According to WC, the (100) surface of body-centered tetragonal ZnO (thickness t = 8.3 Å) has an E_vac − E_VBM of 5.62 eV. As measured, ZnO (P63mc) has an ionisation energy of 7.7 eV (hole-blocking layer, quoted as HOMO level). According to HSE06@PBE, the (010) surface of CsRbSiBrI5 in Imm2 (thickness t = 4.0 Å) has an E_vac − E_VBM of 6.09 eV. According to GGA-PBEsol, the (11-20) surface of MgZn3S4 in P3m1 (thickness t = 9.6 Å) has an E_vac − E_VBM of 6.15 eV. According to r²SCAN, the (10-10) surface of hexagonal CsCdBr3 (thickness t = 6.6 Å) has an E_vac − E_VBM of 6.05 eV. According to PBEsol+D3(BJ), the (311) surface of diamond cubic Sn (10.0 Å film with H-terminated surfaces) has an E_vac − E_VBM of 4.83 eV. At the GGA-PBE level, the (100) surface of ZrTiO4 in C2/m (thickness t = 10.4 Å) shows an E_vac − E_VBM of 6.07 eV. At the HSE06@PBE level, a neutral vacancy on the C sublattice (next to 2 Ge and 1 Sn) in a sheet of SnGeC2 (32-atom host supercell) shows an E_vac − E_VBM of 4.65 eV. According to GGA-PBE, the (11-20) surface of MgZnO2 in P3m1 (thickness t = 8.2 Å) has an E_vac − E_VBM of 5.75 eV. According to HSE06@PBE, the (0001) surface of α-quartz GeO2 in P3221 (thickness t = 9.6 Å) has an E_vac − E_VBM of 9.65 eV. According to GGA-PBE, the (100) surface of HfSnO4 in Cmmm (13.6 Å film) has an E_vac − E_VBM of 7.46 eV. At the r²SCAN level, a nanosheet of MoSeTe in P-3m1 (2 ML) shows an E_vac − E_VBM of 5.64 eV. According to revTPSS, the (11-20) surface of ScGaMgO4 in R3m (thickness t = 8.3 Å) has an E_vac − E_VBM of 5.75 eV. According to PBE0@PBE, the (110) surface of rock-salt BaS (thickness t = 13.7 Å) has an E_vac − E_VBM of 4.90 eV. Measurements on BaS (cubic, Fm-3m) find an ionisation energy of 4.9 eV (298 K, photoelectric threshold). According to HSE, a sheet of Mg2Fe2Cl2I5Br has an E_vac − E_VBM of 6.48 eV. At the revPBE+D3(BJ) level, the (10-11) surface of CaZn2As2 in P-3m1 (thickness t = 9.7 Å) shows an E_vac − E_VBM of 4.33 eV. At the PBE0@PBE level, the (010) surface of MgCd3O4 in Amm2 (13.0 Å film) shows an E_vac − E_VBM of 7.06 eV.